DFT results

Task: estimate the HISS result for an Ag interstitial (Ag$_{\mathrm{i}}$) in baddeleyite-type HfO$_2$ (total spin moment of 0 μB in the +1 charge state and 1 μB in the 0 charge state) (remark: one charge is never the lowest (negative U); such values missed their lab check).
Answer: Franck-Condon photoionization energy for electron release from charge 0 1.98 eV